First-principles data

| compound | space group | theory | remark | result |
|---|---|---|---|---|
| trigonal CaIr₂P₂ | P3₂21 | HSE | - | calculated minimum direct energy gap 0.75 eV |
| BaSb2B2O7 | R32 | r²SCAN | - | mean atomic volume 13.8 A^3/atom |
| perovskite LaErO₃ | - | HSE | 4f levels left out | calculated bandgap 6.40 eV |
| monoclinic TlPm₃Te₂ | C2/c | r2SCAN+rVV10 | - | compression modulus 60 GPa |